formula, symmetry, case, theory, remark, result
MgCd2ZnS3Te, Pm, -, r²SCAN, -, Debye characteristic temperature from elastic data 238.3 K
orthorhombic Y4C5, Pbam, "yttrium-site lanthanum (5-fold site), substituted fraction x = 1/16", GGA-PBEsol, "doubtful: the cells may differ in a second way, such as a distortion that only some of them made, so their differences needn't come from the stated change", density of states N(E) averaged over approximately E_F ± 0.4 eV 0.337 states/eV per atom
tetragonal LaFeCN, P4/nmm, "(100) face, d_slab = 5.4 Å", PET-OMat-S (machine-learned potential), -, E_surf 1.53 J m⁻²
monoclinic Al6AsP5, Cm, "phosphorus-site silicon (site 2 of 3), substituted fraction x = 1/15", PET-OMat-S (machine-learned potential), -, substitutional energy 2.33 eV
rhombohedral HfPt2S6, R-3, "isolated sheet, 3 layers thick", vdW-DF3-opt1, -, E_vac − E_VBM 6.13 eV
orthorhombic MoPO4, Cmcm, -, PBEsol+DMFT, not the ground state, long-time d-shell moment in the paramagnet (maximum over sites) 2.844 Bohr magnetons; largest equal-time local magnetic moment of any d shell 2.990 Bohr magnetons
trigonal Fe2Ni7, P-31m, -, EAM (force field), -, volume per atom 10.6 A^3/atom
orthorhombic LaGaO3, -, -, mBEEF, doubtful: it includes the strain energy of another functional's geometry, formation enthalpy -2.96 eV atom⁻¹
tetragonal Ti3Mo2Zn, P4/mmm, -, GGA-PBEsol, "doubtful: the average over energy may be far from the value at the Fermi level itself, and can even change the other way", density of states N(E) averaged over approximately E_F ± 0.2 eV 1.165 states/eV per atom
hexagonal Ca2Au3Bi, P6/mmm, "calcium-site magnesium (next to 8 Au, 4 Bi and 2 Ca), doped with 12.5% magnesium", GGA-PBEsol, doubtful, density of states N(E) averaged over approximately E_F ± 0.4 eV 0.376 states/eV per atom
tetragonal VWFe2, P4/mmm, -, PBEsol+SOC, -, density of states N(E) averaged over approximately E_F ± 0.2 eV 0.524 states/eV per atom
rhombohedral CoSnF6, R-3, -, GGA-PBEsol, -, largest single-site spin moment (m_max) 2.628 Bohr magnetons
alpha2-Ti3Al, -, "aluminum-site mercury, substituted fraction x = 1/12", GGA-PBEsol, -, substitutional energy 0.80 eV
monoclinic In4GaAs5, Cm, "neutral indium-on-arsenic antisite (site 3 of 5), 30-atom cell, μ_i = μ_i(pure element)", AM05, doubtful: it includes the strain energy of another functional's geometry, E_form 2.09 eV
Y2BiO2, Fmmm, -, r²SCAN, doubtful, density of states N(E) averaged over approximately E_F ± 0.4 eV 0.135 states/eV per atom
Zr3C2N, -, "film with its surfaces parallel to the (10-10) planes, parent-cubic {211} orientation, with a thickness of about 8 Å", HSE06, -, work function 4.14 eV
Hf2Zr3Se7Te3, Cm, "sheet, 2 layers", v2-sregTM, -, electron affinity (EA) 5.06 eV
rhombohedral Sc6AlN7, R-3, "neutral nitrogen vacancy (next to 1 Al and 5 Sc), 28-atom cell, μ_i = μ_i(pure element)", r²SCAN+D3(BJ)-ATM, -, E_form 3.94 eV
tetragonal YNbO4, -, "(001) face, d_slab = 8.2 Å", LDA, -, electron affinity (EA) 3.79 eV
tetragonal Pd9Sn2Bi, P4/mmm, "tin-site lead, substituted fraction x = 1/4", AM05, doubtful: it includes the strain energy of another functional's geometry, substitutional energy 0.99 eV
cubic TiRuAl2, F-43m, "neutral ruthenium-on-aluminum antisite (next to 4 Al and 4 Ru), 32-atom host supercell", GGA-PBEsol, "doubtful: the moment doesn't fit the electron count, so bands are partly filled on this k-mesh", total magnetization of the cell 3.259 Bohr magnetons; largest single-site spin moment (m_max) 0.898 Bohr magnetons
tetragonal Rh3Ni2, I4/mmm, "neutral nickel vacancy, 25-atom supercell, Ni-rich conditions", r²SCAN, -, E_form 1.47 eV
rhombohedral HfV3C4, R-3m, "neutral hafnium-on-vanadium antisite (site 2 of 2), 32-atom cell, μ_i = μ_i(pure element)", r²SCAN+SOC, doubtful: it includes the strain energy of another functional's geometry, E_form -0.50 eV
trigonal Ti5Ge3, P-31m, "germanium-site tin, substituted fraction x = 1/18", LDA, doubtful: it includes the strain energy of another functional's geometry, substitutional energy 1.22 eV
CdSiSb2, -, "film with its surfaces parallel to the (110) planes, film thickness ~9 Å, plane indexed on the ordered lattice, P replacing the outermost Sb atoms", GGA-PBEsol, -, E_vac − E_VBM 4.96 eV
tetragonal Y5Ag2In, I4/mcm, "indium-site mercury, substituted fraction x = 1/4", r²SCAN, -, lattice constant a 8.024 Å; c 13.47 Å; average distance from the impurity site to the 10 nearest atoms 3.314 Å; ΔV_atom/V_atom -0.504 %
orthorhombic AgAsS, Pnma, "neutral arsenic-on-sulfur antisite, 48-atom host supercell", GGA-PBEsol, -, theoretical ε(lowest unoccupied) − ε(highest occupied) 0.000 eV
monoclinic TiSnPtS4Se2, Cm, -, HSE06+D3, -, theoretical E_g 1.44 eV
trigonal Ti2Co4Al3, P-3m1, -, PBEsol+DMFT, -, long-time d-shell moment in the paramagnet (maximum over sites) 0.421 Bohr magnetons; largest equal-time local magnetic moment of any d shell 1.594 Bohr magnetons
HfZr2TaSe8, C2/m, "neutral Se vacancy (site 2 of 4), 24-atom cell", BEEF-vdW, -, density of states N(E) averaged over approximately E_F ± 0.4 eV 0.504 states/eV per atom
Cu2ZrS3, -, sheet, HSE06, -, theoretical widest gap in the density of states around E_F 1.572 eV; theoretical ε(lowest unoccupied) − ε(highest occupied) 1.572 eV
tetragonal RhPt5, P4/mmm, "platinum-site copper (site 3 of 3), substituted fraction x = 1/45", GGA-PBEsol, -, density of states N(E) averaged over approximately E_F ± 0.4 eV 1.468 states/eV per atom